With PET-OMat-S+D3(BJ) (machine-learned potential), we obtain for Ir at the Cd position in ilmenite cadmium metastannate (on 1 of 8 sublattice sites) a substitution energy of 3.5 eV.